Calculated properties

formula & case & method & remark & result \\
\hline
freestanding (001)-oriented tetragonal HfO$_2$ (P42/nmc) thin film with a thickness of 6 cation layers & indexing cell 3.6 Å × 3.6 Å × 5.2 Å, HCl uptake of 1 per 25 Å² per side & r²SCAN on r²SCAN+rVV10 geometries & not checked against measurements; the film left that phase as it relaxed, and what it became depends on the search & surface excess energy per unit area relative to the parent crystal and gaseous HCl at 0 K, averaged over both sides 0.170 J/m² \\
unsupported (101) nanosheet comprising 8 cationic layers of orthorhombic Pca21-Hf$_{0.5}$Zr$_{0.5}$O$_2$ & polar axis along c, alternating Hf and Zr planes, 3 HCl adsorbed per 37 Å² surface cell on each side & r²SCAN on r²SCAN+rVV10 geometries & not checked against measurements; includes the effect of the field from its faces' net charge; it may have no barrier to the lower form; only metastable & surface excess energy per unit area relative to the parent crystal and gaseous HCl at 0 K, averaged over both sides 0.084 J/m²; E − E$_{ref}$ (ref.: bulk monoclinic P21/c with isolated HCl at 0 K) 78.6 meV per cation \\
a free-standing (101) film of 8 cation layers cut from polar orthorhombic (Pca21) ZrO2 & polar axis c, with 3 H2O taken up on each face per 37 Å² cell & r²SCAN on r²SCAN+rVV10 geometries & not checked against measurements; includes the effect of the field from its faces' net charge; it may have no barrier to the lower form; only metastable & surface excess energy per unit area relative to the parent crystal and gaseous H$_2$O at 0 K, averaged over both sides -0.003 J/m²; E − E$_{ref}$ (ref.: bulk monoclinic P21/c with isolated H$_2$O at 0 K) 49.0 meV per cation \\